DFT results

formula & system & theory & remark & result \\
\hline
cubic BN & Mn-on-B substitution, charge +1, spin 1/2, about D2d symmetry, nucleus: B with 4 N at 1.55 to 1.57 Å, 4.44 Å from the atom with the most spin, mean of 4 alike & r2SCAN on HSE06 geometries & in a test radical the isotropic part was over 25% off the all-electron value & ¹¹B Fermi contact term A_iso 0.42 MHz; b(¹¹B) (A∥ = a + 2b) 0.28 MHz \\
4H-SiC & B–Mg defect pair (B(Si)–Mg(Si)), 4H polytype, charge +1, spin 1, on the quasi-cubic site of Si and the quasi-cubic site of Si, about C1 symmetry, nucleus: B with 4 C at 1.62 to 1.82 Å, part of the defect, 3.62 Å from the atom with the most spin & PBEsol on HSE06 geometries & - & ¹¹B Fermi contact term A_iso -0.47 MHz; b(¹¹B) (A∥ = a + 2b) 0.04 MHz; ¹¹B nuclear quadrupole coupling eQV_zz/h 1.91 MHz; spin-up minus spin-down electron count in the atom's Voronoi cell 0.003 electrons \\